crystal  space group  case  method  ¹³C isotropic hyperfine parameter a_iso [MHz]  axial component b of the carbon-13 hyperfine tensor (A∥ = a + 2b) [MHz]  Voronoi spin population of the atom [electrons]
4H-carborundum  P6_3mc, hexagonal  complex of a C-site vacancy and substitutional B on the Si site (VC–BSi), 4H polytype, charge 0, spin 1/2, on the hexagonal site of C and the quasi-cubic site of Si, about Cs symmetry, nucleus: C with 4 Si at 1.87 to 1.88 Å, 1.88 Å from the atom with the most spin  PBEsol on HSE06 geometries  9.26  3.41  0.038
cubic carbon (C)  Fd-3m, cubic  substitutional Cl dopant (ClC), charge +1, spin 1, about C2v symmetry, nucleus: C with 4 C at 1.52 to 1.55 Å, 2.25 Å from the atom with the most spin, mean of 4 alike  DD-PBE0 on HSE06 geometries  17.3  1.56  0.029